{"formula": "amorphous Si3N4 with one added Sr atom", "case": "charge +2, Fermi level at the gap centre, ⟨lowest-energy site⟩ averaged over the simulation cells", "xc": "r2SCAN+rVV10 on r2SCAN geometries", "remark": "not checked against measurements; a learned potential made the glass; the guest binds to a flaw of the glass in some cells", "solution energy relative to bulk Sr [eV]": -1.53, "solution energy relative to a free strontium atom [eV]": -3.51}
{"formula": "non-crystalline In–Ga–Zn oxide with [In]:[Ga]:[Zn] = 1:2:1", "case": "O atom (bonded to 2 In and 2 Ga; to 1 In and 2 Ga without the defect; 3.54 Å from the defect) at interstitial H (charge -1; as a hydroxyl; nearest metals Ga at 2.3 Å, In at 2.4 Å, Ga at 2.6 Å, Zn at 2.6 Å and In at 2.6 Å)", "xc": "r²SCAN", "remark": "such values missed their lab check; a learned potential made the glass; metals trap two of the electrons, and in HSE06 such forms are almost never as stable as charge +1; includes a lasting rearrangement of the glass", "¹⁷O quadrupolar coupling constant C_Q [MHz]": -3.48, "η (EFG)": 0.46}
{"formula": "MoOBr3* → MoBr3* + O* on the Mo/N-terminated β-Mo2N(001) surface", "xc": "rev-vdW-DF2", "remark": "this method missed its lab check; a much lower path may exist; a reactant or product has no intact minimum", "activation barrier relative to the adsorbed reactant [eV]": 1.39}
{"formula": "reaction Mo(PhEt)2* → Mo(cyclo[C(CHCH3)CHCHCHCHCH])(PhEt)* + H* on Mo(110) precovered with 4.6 CN per nm²", "case": "1.75 nm² cell, PhEt: ethylbenzene", "xc": "RPBE//rev-vdW-DF2", "reverse activation barrier from the separately adsorbed products [eV]": 0.19}
{"formula": "fcc Cu", "case": "Mn–vacancy pair, minimum-energy geometry along the jump path", "xc": "r²SCAN", "remark": "a rival form or path lies close; the same calculation in PBEsol missed its lab check", "lowest principal elastic dipole moment (positive sign: defect expands the lattice) [eV]": -1.6, "P2, elastic dipole tensor eigenvalue with P1 ≤ P2 ≤ P3 (positive for expansion) [eV]": -0.2, "P1 (elastic dipole principal values ordered P1 ≥ P2 ≥ P3, positive for dilatation of the crystal) [eV]": 0.6}
{"formula": "elementary step CH3OH* → CH2OH* + H* at the Co/Si-terminated (100) surface of CoSi", "xc": "RPBE//rev-vdW-DF2", "activation barrier relative to the adsorbed reactant [eV]": 1.03, "apparent activation energy relative to the gas-phase reactant [eV]": 0.76}
{"formula": "clean TiN(100)", "case": "tricarbonyl(2,3-dimethylbutadiene)ruthenium adsorbed on a full inhibitor layer of acetic acid (bound by AcOH → C2H3O2* + ½ H2; 5.6 per nm²), slab cell with a surface area of 1.78 nm²", "xc": "rev-vdW-DF2//r2SCAN+rVV10", "remark": "not checked against measurements; its electronic state is in doubt", "E_ads of the molecule (negative = bound) [eV]": -0.30}
{"formula": "the aqueous cleavage of the Si-N bond of Si(NH2)3-N(SiH3)2 (a cluster model of silicon nitride) by acid hydrolysis with H3O⁺", "case": "3 further explicit waters, etchant at 1 mol/L, associative path", "xc": "ωB97M-V/SMD//B3LYP-D4", "remark": "this method missed its lab check; in ωB97M-V/SMD it lies below a neighboring minimum, so is no barrier from that side", "TS4 Gibbs energy ΔG referenced to the separate reactants at 25 °C (transfer of hydrogen) [kJ/mol]": -20.6}
{"formula": "zinc-blende AlAs", "case": "In substitutional on Al, BTE-RTA at 300 K, neutral defect density of 1e20 cm^-3", "xc": "HSE06 (partly with r2SCAN force constants) + T-matrix and Boltzmann transport", "remark": "the same calculation in r2SCAN missed its lab check", "phonon frequency at 50% cumulative lattice thermal conductivity [THz]": 2.6, "phonon mean free path ℓ at which the normalised accumulated κ is 50% [nm]": 150}
{"formula": "[Ga(H2O)6]³⁺(aq) + NH3(aq) ⇌ [Ga(NH3)(H2O)5]³⁺(aq) + H2O", "xc": "PBE0-D3(BJ)/SMD//B3LYP-D4 with 12 explicit outer waters", "remark": "the same calculation in ωB97M-V/SMD missed its lab check; the method's mean absolute error on like measurements is 2.2 log units", "binding constant expressed as log10 K at 25 °C": 5.3}
{"formula": "gas-phase dissociative electron attachment e⁻ + GeHMeCl → GeHCl⁻ + CH3", "xc": "B2GP-PLYP-D3(BJ)//ωB97X-D3(BJ)", "remark": "not checked against measurements", "thermochemical threshold Eth(0 K) [eV]": 0.50}
{"formula": "product-side complex on the gas-phase ligand-exchange pathway from PtCl2(CO)2 + AlI3 to PtClI(CO)2 + AlClI2", "case": "singlet state", "xc": "ωB97X-D3(BJ)", "length of the Pt–Cl bond that is cleaved in the reaction [angstrom]": 5.30, "Mayer bond order for the platinum–chlorine bond that undergoes cleavage in the reaction": 0.00, "length of the Al–I bond that is cleaved in the reaction [angstrom]": 5.58, "Mayer bond order for the aluminum–iodine bond that undergoes cleavage in the reaction": 0.00, "Pt–I distance (bond formed in the reaction) [angstrom]": 2.56, "Pt-I Mayer bond order (bond formed by the reaction)": 0.86}
{"formula": "the reactant complex of the gas-phase reaction HfI4 + cyclo[OSiH2OSiH2] → Hf(OSiH2OSiH2I)I3", "case": "singlet; second reactant: a molecular model of a siloxane ring of two Si; surface modeled: silica", "xc": "PW6B95-D3(BJ)//ωB97X-D3(BJ)", "remark": "not checked against measurements", "enthalpy relative to the separated reactants at 298 K [kJ/mol]": -92.8}
{"formula": "the gas-phase dissociative electron attachment e⁻ + InMe2(OSiMe3) → InMe2 + OSiMe3⁻", "xc": "ωB97M-V//ωB97X-D3(BJ)", "remark": "not checked against measurements", "thermochemical threshold Eth(0 K) [eV]": 1.32}
{"formula": "amorphous In-Ga-O with In:Ga = 2:1", "case": "In atom (with a share of the trapped electrons; neighbours O at 2.10, 2.18 and 2.40 Å; H at 2.11 Å; nearest metal In at 2.82 Å; 1.4 Å from the defect) at an O vacancy holding one H (charge -1; as H on metal; the missing O was bonded to 2 In and 1 Ga; nearest metals In at 1.4 Å, In at 1.9 Å, Ga at 2.2 Å, In at 3.4 Å and In at 3.4 Å)", "xc": "HSE06 on r2SCAN geometries", "remark": "such values missed their lab check, which had only other elements; a learned potential made the glass; metals trap two of the electrons, and in HSE06 such forms are almost never as stable as charge +1", "¹¹⁵In nuclear quadrupole coupling constant (C_Q) [MHz]": -370, "η (EFG)": 0.52}
{"formula": "cubic Al3Sc", "sg": "Pm-3m, #221", "case": "free-standing 0.78 nm diameter [110] nanowire, 16 atoms per unit cell, composition Al12Sc4, T = 300 K, transport along the wire axis", "xc": "r²SCAN", "remark": "not checked against measurements; magnetic here, unlike the bulk, perhaps spuriously; functionals differ widely on its moments; its moments gain little, and may vanish with more k-points", "ballistic electrical conductance for a chemical potential shift of -0.2 eV [G₀]": 3.00, "ballistic electrical conductance for a chemical potential shift of -0.1 eV [G₀]": 3.66, "ballistic electrical conductance for a chemical potential shift of +0.1 eV [G₀]": 4.80, "ballistic electrical conductance for a chemical potential shift of +0.2 eV [G₀]": 4.75}